{"compound": "fragmentation of gaseous HfCl₃(NH₂) into HfCl₃ and NH₂⁻ upon electron capture", "method": "r²SCAN-D4//ωB97X-D3(BJ)", "remark": "not checked against measurements", "thermochemical onset at 0 K [eV]": 3.96}
{"compound": "clean TiN(100)", "system": "N atom (bonded to H and 2 C) of intact adsorbed imidazole, adsorbate coverage of 0.86 per nm²", "method": "r²SCAN ΔSCF on r²SCAN+rVV10 geometries", "remark": "its lab check passed, but had no case like this; the hole is probably overscreened in this small cell; a charge-transfer final state, so the main line may lie higher", "E_B(N 1s) (E_F = 0, calibrated to one experimental line) [eV]": 401.97, "XPS chemical shift of N 1s from the substrate component [eV]": 4.75, "final-state relaxation term in BE(N 1s) − BE(substrate N 1s) [eV]": 0.96}